Simulation summary

## LaPtBi in P6<sub>3</sub>mc, hexagonal, (11-20) facet, film thickness 4.7 Å
PBEsol results
calculated band gap E<sub>g</sub>: 0.17 eV

## MnFePt<sub>4</sub>Ga<sub>2</sub> in P4/mmm, tetragonal
r2SCAN results
remark: doubtful
density of states N(E) averaged over approximately E<sub>F</sub> ± 0.4 eV: 0.402 states/eV per atom

## Sc2HfNiCu2Al3 in Amm2, (010) surface, 12.0 Å film
r2SCAN results
mean NN distance: 2.564 Å
geometric slab thickness excluding atomic radii: 10.69 Å
shortest interatomic distance: 2.433 Å

## double perovskite La2NiO6Ru, (010) facet, 11.3 Å thin film
PBEsol results
remark: doubtful
surface energy γ: 1.23 J m⁻²

## Ti<sub>5</sub>Pt<sub>4</sub>Pd in P4/mmm, tetragonal, neutral palladium-on-platinum antisite (Pd<sub>Pt</sub>) (site 1 of 2), periodic cell with 40 atoms
r2SCAN results
density of states N(E) averaged over approximately E<sub>F</sub> ± 0.4 eV: 0.993 states/eV per atom

## CdSiN<sub>2</sub> in Pna2<sub>1</sub>, orthorhombic, (0 1 0) facet, film thickness 10.0 Å
SCAN+rVV10 results
IP: 5.78 eV

## Sc<sub>2</sub>TiPt<sub>9</sub> in P4/mmm, tetragonal, neutral platinum vacancy (V<sub>Pt</sub>) (site 3 of 4), 24 atoms per supercell, pure elements as reference
PET-OMat-S (machine-learned potential) results
energy of formation: 2.11 eV

## In<sub>3</sub>Al<sub>2</sub>PSb<sub>4</sub> in R3m, rhombohedral, (11-20) facet, film thickness 4.4 Å
HSE12s results
calculated smallest direct gap: 2.056 eV

## Sn5Ge7 in P3, P substituting for Ge (next to 1 Ge and 3 Sn), 1 in 21
HSE06 results
density of states N(E) averaged over approximately E<sub>F</sub> ± 0.4 eV: 0.171 states/eV per atom

## MgLa<sub>2</sub>YO in P4/mmm, tetragonal, fluorine incorporated on the oxygen sublattice (F<sub>O</sub>), 1 in every 6 substituted
HSE06 results
ΔE<sub>sub</sub>: 0.93 eV

## ZrTi<sub>2</sub>TaGe<sub>2</sub> in P4mm, tetragonal, hafnium incorporated on the titanium sublattice (Hf<sub>Ti</sub>), 1 in every 8 substituted
PBEsol results
density of states N(E) averaged over approximately E<sub>F</sub> ± 0.4 eV: 0.674 states/eV per atom

## NaMg<sub>2</sub>AlS<sub>4</sub> in I-42m, tetragonal, (1 0 0) facet, film thickness 12.0 Å
HISS results
calculated smallest direct gap: 3.602 eV

## orthorhombic YPdAl, (0 0 1) facet, film thickness 15.3 Å
HSE06 results
density of states N(E) averaged over approximately E<sub>F</sub> ± 0.2 eV: 0.481 states/eV per atom

## V<sub>2</sub>Mo<sub>2</sub>C<sub>3</sub> in C2/m, monoclinic
PBEsol results
ΔH<sub>f</sub>: -0.39 eV/atom

## CrNiN2 in I-42d, (110) surface, 9.1 Å film
LDA results
density of states N(E) averaged over approximately E<sub>F</sub> ± 0.2 eV: 0.638 states/eV per atom
largest local magnetic moment (spin contribution): 0.018 μB

## ordered Hf<sub>0.25</sub>Ti<sub>0.75</sub>Si in Pmc2<sub>1</sub>, orthorhombic, neutral titanium vacancy (V<sub>Ti</sub>) (site 1 of 2), periodic cell with 32 atoms
r2SCAN results
density of states N(E) averaged over approximately E<sub>F</sub> ± 0.4 eV: 0.434 states/eV per atom

## TaRu2In in Fm-3m, (110) surface, 8.9 Å film
WC results
remark: doubtful: it includes the strain energy of another functional's geometry
surface energy γ: 2.38 J m⁻²

## Y<sub>3</sub>Ag<sub>3</sub>Si<sub>2</sub>Ge in P-62m, hexagonal
HSE06 results
density of states N(E) averaged over approximately E<sub>F</sub> ± 0.2 eV: 0.096 states/eV per atom

## Ca4FeO5 in I4/m, (001) surface, 9.4 Å film
r²SCAN+rVV10 results
largest local magnetic moment (spin contribution): 3.607 μB

## BiGeSbTe4 in #6, sheet, layer number N = 1
rev-vdW-DF2 results
remark: doubtful
IP: 5.36 eV

## Au<sub>7</sub>Bi in Fm-3m, cubic, antimony incorporated on the bismuth sublattice (Sb<sub>Bi</sub>), 1 in every 4 substituted
PET-OMAD-S (machine-learned potential) results
ΔE<sub>sub</sub>: -0.23 eV

## Y<sub>2</sub>Pd<sub>4</sub>GaSn<sub>3</sub> in P-4m2, tetragonal, neutral yttrium vacancy (V<sub>Y</sub>), 30 atoms per supercell, pure elements as reference
PET-MAD-S 1.6 (machine-learned potential) results
energy of formation: 3.58 eV

## Ti<sub>5</sub>Si in Cmmm, orthorhombic, (1 0 0) facet, film thickness 3.9 Å
HSE06 results
density of states N(E) averaged over approximately E<sub>F</sub> ± 0.2 eV: 0.742 states/eV per atom

## CaYCuTe<sub>3</sub> in P2<sub>1</sub>/m, monoclinic, (0 1 0) facet, film thickness 4.2 Å
HSE06 results
mean NN distance: 2.778 Å
geometric slab thickness excluding atomic radii: 3.600 Å
shortest interatomic distance: 2.596 Å